Simulation summary

We ran Boltzmann equation in r2SCAN on ordered MgTe0.75Se0.25 (P-4m2, No. 115) and found that its share of the lattice thermal conductivity that is tunnelling between modes at 300 K by the Boltzmann equation in r2SCAN is 0.53 %, its ratio of the best direction's lattice thermal conductivity to the worst's at 300 K by the Boltzmann equation in r2SCAN is 1.24, its lattice thermal conductivity in its worst direction at 300 K by the Boltzmann equation in r2SCAN is 10.08 W/(m K), its mean width of the phonons, as a share of their frequency, in r2SCAN at 300 K is 0.7 % and its mean lattice thermal conductivity at 300 K by the Boltzmann equation in r2SCAN is 11.68 W/(m K).